DFT results

LAK on r²SCAN geometries predicts that an In atom (bonded to 5 O; to 6 O without the defect; 2.14 Å from the defect) at an O vacancy (charge 0; the missing O was bonded to 1 In, 2 Ga and 1 Zn; nearest metals Ga at 1.6 Å, In at 2.1 Å, Ga at 2.2 Å, Zn at 2.5 Å and Ga at 2.9 Å) in low-density a-InGaZnO4 model with ρ = 4.75 g·cm⁻³ (remark: such values missed their lab check, which had only other elements; a learned potential made the glass) has a quadrupole coupling C_Q of ¹¹⁵In of -171 MHz.